Q: What does DFT (r2SCAN) give for Co2Ta9S6 (P-62m, No. 189)?
A: The Co 3d contribution to N(EF) in states per eV per Co atom is 0.57, the Ta 5d contribution to N(EF) in states per eV per Ta atom is 0.49 and the S 3p contribution to N(EF) in states per eV per S atom is 0.064.

Q: What does DFT (r2SCAN) give for Hf2Ni2Pd (P4/mbm, No. 127)?
A: The Hf 5d contribution to N(EF) in states per eV per Hf atom is 0.81, the Ni 3d contribution to N(EF) in states per eV per Ni atom is 0.32 and the Pd 4d contribution to N(EF) in states per eV per Pd atom is 0.12.